Within DFT (r2SCAN), interstitial Co in monoclinic HfO2 (P21/c) (net spin 1 μB at charge -2 and 0 μB at charge -3) (remark: one charge is never the lowest (negative U); may be a broken-symmetry spin state; such barriers missed their lab check, and real ones can be far lower) is found to have a classical activation energy for electron capture at charge -2, from the CC diagram of 0.07 eV and a ΔEb for e⁻ capture (Marcus), initial charge state -2 of 0.07 eV.